Simulation summary

* GaGeS (R-3m), electrons: HSE06 + spin-orbit coupling highest power factor over relaxation time (300 K) 1.9 ×10¹⁰ W/(m K² s), highest power factor over relaxation time (600 K) 12 ×10¹⁰ W/(m K² s), highest power factor over relaxation time (900 K) 31 ×10¹⁰ W/(m K² s)
* Cu2CdSnSeS3 (Cm), valence-band holes: HSE06 + spin-orbit coupling highest power factor over relaxation time (300 K) 15 ×10¹⁰ W/(m K² s), highest power factor over relaxation time (600 K) 41 ×10¹⁰ W/(m K² s), highest power factor over relaxation time (900 K) 70 ×10¹⁰ W/(m K² s)